In4SbTe3 (I4/mmm, #139) was studied in DFT-r2SCAN, where its lattice parameter a equals 6.201 Å, its cell length c equals 12.32 Å, its ρ_calc equals 6.753 g cm⁻³, its mean nearest-neighbor separation equals 3.062 Å and its mean interatomic distance between indium and its 6 nearest neighbouring atoms equals 3.094 Å.